Computed values

Compound & Symmetry & Functional & Remark & Formation energy per atom [eV/atom] \\
\hline
BaCa2ZnSi2O8 & P-3m1 & DFT (r2SCAN) & - & -3.04 \\
CdZn2Bi2 & P-3m1 & hybrid DFT (HSE06) & doubtful: it includes the strain energy of another functional's geometry & 0.08 \\
CSe2 (carbon diselenide) & Pa-3 & hybrid DFT (HSE06) & doubtful: it includes the strain energy of another functional's geometry & 0.72 \\
AgZn5 & P-62m & SOGGA & - & -0.05 \\